DFT results

formula  case  theory  remark  E_seg relative to a substitutional site in bulk W (negative if bound) [eV]
Cl impurity at the Sigma 3 (111) symmetric tilt boundary about [1-10] in bcc W  on the W site under the strongest compression, 1 solute/0.70 nm²  r2SCAN  this method missed its lab check  -2.07